At the LDA level, the (010) surface of MnCoSi [Pnma] (7.1 Å film) shows a surface energy of 3.0 J/m².
According to PBE, the trigonal LaLi3CSe(11-20) surface [P3m1, no. 156] (10.1 Å thick film) has a surface energy of 0.6 J/m².